1. GdTeBr (space group Pmmn): r2SCAN+D3 max. atomic moment 6.99 Bohr magnetons, net magnetization 0.00 T, ferromagnetic stabilization energy relative to the lowest competing magnetic order -4 meV per magnetic atom
2. Sn<sub>2</sub>AlTi<sub>5</sub> (space group I4/mcm): r²SCAN E<sub>f</sub> -0.4 eV atom⁻¹
3. Co<sub>4</sub>Cs<sub>3</sub>Se<sub>4</sub>Cl<sub>2</sub> (space group I4/mmm), double counting: following, kelvin: 600: PBEsol+DMFT at 600 K, paramagnetic paramagnetic DMFT band gap 0.0 eV, largest long-time local moment (z component, paramagnetic DMFT) 2.1 Bohr magnetons, largest equal-time local moment ⟨m_z²⟩^(1/2) from dynamical mean-field theory (DMFT) 2.28 Bohr magnetons
4. CsBaSb (space group F-43m): r2SCAN+rVV10 net magnetic moment μ 0.0 Bohr magnetons per atom
5. FeBaKH<sub>7</sub> (space group P-4), treated as non-magnetic: r²SCAN calculated density 3.11 g/cc, cohesive energy E<sub>c</sub> 2.72 eV atom⁻¹
6. Cu<sub>4</sub>S<sub>3</sub> (space group R-3m): r²SCAN volume per atom 17 Å³/atom
7. Be<sub>3</sub>P<sub>2</sub> (space group P-4m2): r²SCAN calculated density 2.26 g/cc, energy relative to the most stable decomposition products 7 meV atom⁻¹, cohesive energy E<sub>c</sub> 3.96 eV atom⁻¹; vs experimental value: Be3P2 (cubic, Ia-3): density 2.24 g/cm³ (298 K)
8. SnAuLa (space group F-43m), treated as non-magnetic: r²SCAN calculated density 8.93 g/cc, cohesive energy E<sub>c</sub> 4.49 eV atom⁻¹
9. LiMnCuGe (space group F-43m): r²SCAN max. atomic moment 3.82 Bohr magnetons, net magnetization 0.00 T, ferromagnetic stabilization energy relative to the lowest competing magnetic order -143.5 meV per magnetic atom
10. CoNiSe<sub>2</sub> (space group Pmma): r²SCAN calculated density 7.18 g/cc, cohesive energy E<sub>c</sub> 3.87 eV atom⁻¹, DOS at the Fermi level 0.402 per eV per atom
11. BaPbSiO3(SeO3) (space group P1): HSE06 calculated E<sub>g</sub>^dir 4.74 eV
12. MnBr<sub>2</sub> (space group Pna2<sub>1</sub>): r2SCAN+U+rVV10 net magnetic moment μ 0.0 Bohr magnetons per atom
13. tetragonal LuO<sub>2</sub>H: HSE06 calculated band gap 6.5 eV
14. RhRuV<sub>2</sub> (space group Pmmm): r²SCAN max. atomic moment 0.77 Bohr magnetons, net magnetization 0.00 T, modulus of the electron spin polarization P(E<sub>F</sub>) 14 %, ferromagnetic stabilization energy relative to the lowest competing magnetic order -25 meV per magnetic atom
15. RhCo (space group Pmma): GGA-PBEsol volume per atom 12 Å³/atom
16. PON (space group Cc): r²SCAN net magnetic moment μ 0.0 Bohr magnetons per atom